{"formula": "marcasite-type OsSb₂", "case": "-2% uniaxial strain along [100]", "xc": "HSE06@PBE", "calculated smallest direct gap [eV]": 1.385}